Calculated properties

| compound | space group | case | theory | remark | result |
|---|---|---|---|---|---|
| Na4ZnP2 | R-3m | - | SCAN | - | hole mass (harmonic mean over directions) 0.910 m_e |
| Ga2Cu2Se3Te | C2 | +1.2% shear deformation between [100] and [010] | SevenNet-l3i5 (machine-learned potential) | without LO-TO splitting | top optical phonon 225 cm⁻¹ |